Computed values

According to B3LYP-D4/C-PCM, the aqueous cleavage of the Si-N bond of Si(CH3)(NH2)2-NHSiH3 (a cluster model of SiCN) by HF with HCl (3 further explicit waters, etchant at 1 mol/L, its parts already together, associative path) (remark: this method missed its lab check; probably overstates the barrier, as another protonated group would leave first; ωB97M-V's Si-N barriers are far below those from measured etch rates) has a free-energy increase ΔG at 25 °C between the two states identified by ωB97M-V as setting the barrier of 49.1 kJ mol⁻¹.
At the B3LYP-D4/C-PCM level, the aqueous oxidation of the Si-Ge bond of SiH-Ge at a corner of a ten-atom cage cut from silicon and capped with H, as on a (111) face, with Si elsewhere (a cluster model of SiGe) by peracetic acid (3 further explicit waters, etchant at 1 mol/L, one-step oxidation) (remark: this method missed its lab check; ωB97M-V's barriers for Ge and SiGe are far above those from measured etch rates) shows a free-energy increase ΔG at 25 °C between the two states identified by ωB97M-V as setting the barrier of 112.4 kJ mol⁻¹.
According to B3LYP-D4/C-PCM, Zr-N scission by HF at an oxidized Zr nitride surface (aqueous, cluster model Zr(OH)3-NHZr(OH)3) (pathway with the entering group first bound to the metal, at 1 M etchant with 3 more explicit waters) (remark: this method missed its lab check; the metal has fewer neighbors than in many solids, so may react far more easily than its film; the metal may hold too few waters; ωB97M-V's barriers on metals are below measured ones; forms with a further bridge, which can be much lower, were left out) has a free-energy increase ΔG at 25 °C between the two states identified by ωB97M-V as setting the barrier of 52.8 kJ mol⁻¹.
At the B3LYP-D4/C-PCM level, the aqueous cleavage of the Ge-Si bond of GeH2-Si on an edge of a ten-atom cage cut from silicon and capped with H, as on a (100) face, with Si elsewhere (a cluster model of SiGe) by F⁻ (microsolvated by 3 additional H2O, c(etchant) = 1 mol/L, direct path without an adduct) (remark: this method missed its lab check; ωB97M-V's barriers for Ge and SiGe are far above those from measured etch rates) shows a free-energy increase ΔG at 25 °C between the two states identified by ωB97M-V as setting the barrier of 170.3 kJ mol⁻¹.
At the B3LYP-D4/C-PCM level, Si–C bond cleavage in the low-k organosilicate cluster model Si(OH)F2–CH3 by two HF molecules in aqueous solution (3 extra explicit H2O, [preassociated etchant] = 1 M, associative mechanism) (remark: this method missed its lab check; B3LYP-D4 and ωB97M-V disagree, so the saddle may be misplaced) shows a free-energy increase ΔG at 25 °C between the two states identified by ωB97M-V as setting the barrier of 173.8 kJ mol⁻¹.
At the B3LYP-D4/C-PCM level, the cleavage of the Si-N bond in Si(NH2)3-N(SiH3)2 (Si3N4 cluster model) by aqueous HF in the presence of H3PO4 (3 extra explicit H2O, [preassociated etchant] = 1 M, associative mechanism) (remark: this method missed its lab check; probably overstates the barrier, as another protonated group would leave first; rough, as its top isn't a saddle; ωB97M-V's Si-N barriers are far below those from measured etch rates) shows a free-energy increase ΔG at 25 °C between the two states identified by ωB97M-V as setting the barrier of 93.5 kJ mol⁻¹.
At the B3LYP-D4/C-PCM level, F⁻-mediated splitting of Ti(OH)3-OTi(OH)3 (TiO2 model cluster) at its Ti–O bond under aqueous conditions (no additional explicit waters, 1 M etchant, path with the incoming group binding the metal first) (remark: this method missed its lab check; the metal has fewer neighbors than in many solids, so may react far more easily than its film; the metal may hold too few waters; with so few waters the barrier may be far off; ωB97M-V's barriers on metals are below measured ones; forms with a further bridge, which can be much lower, were left out) shows a free-energy increase ΔG at 25 °C between the two states identified by ωB97M-V as setting the barrier of 54.2 kJ mol⁻¹.
At the B3LYP-D4/C-PCM level, the H3PO4-assisted hydrolysis of the Si-H bond of Si(OSiH3)2(SiH3)-H in aqueous solution (cluster model of silicon's native oxide) (3 added explicit waters, c(etchant) = 1 mol/L, along the associative path) (remark: this method missed its lab check) shows a free-energy increase ΔG at 25 °C between the two states identified by ωB97M-V as setting the barrier of 110.4 kJ mol⁻¹.
At the B3LYP-D4/C-PCM level, the aqueous-phase reaction of F⁻ with SiF3-SiH(SiH3)2 (Si cluster model) that breaks the Si-Si bond (3 added explicit waters, c(etchant) = 1 mol/L, along the associative path) (remark: this method missed its lab check) shows a free-energy increase ΔG at 25 °C between the two states identified by ωB97M-V as setting the barrier of 76.8 kJ mol⁻¹.
According to B3LYP-D4/C-PCM, HF2⁻ attack on a GaF2(H2O)-NHGa(OH)2(H2O) cluster representing GaN with Ga–N bond rupture in aqueous medium (pathway with the entering group first bound to the metal, at 1 M etchant with 3 more explicit waters) (remark: this method missed its lab check; rough, as its top isn't a saddle; the metal has fewer neighbors than in many solids, so may react far more easily than its film; the metal may hold too few waters; ωB97M-V's barriers on metals are below measured ones; forms with a further bridge, which can be much lower, were left out) has a free-energy increase ΔG at 25 °C between the two states identified by ωB97M-V as setting the barrier of 69.1 kJ mol⁻¹.
At the B3LYP-D4/C-PCM level, the aqueous oxidation of the Si-Si bond of Si(OH)-Si at a corner of a ten-atom cage cut from silicon and capped with H, as on a (111) face (a cluster model of silicon) by ClO⁻ (3 further explicit waters, etchant at 1 mol/L, one-step oxidation) (remark: this method missed its lab check; only the oxidant's O transfer was searched, and its Cl transfer may be much faster) shows a free-energy increase ΔG at 25 °C between the two states identified by ωB97M-V as setting the barrier of 51.9 kJ mol⁻¹.
According to B3LYP-D4/C-PCM, Si-H bond cleavage in SiH(SiH3)2-H (Si cluster model) by aqueous HF (1 M etchant, no further explicit water, direct path not via an adduct) (remark: this method missed its lab check) has a free-energy increase ΔG at 25 °C between the two states identified by ωB97M-V as setting the barrier of 170.0 kJ mol⁻¹.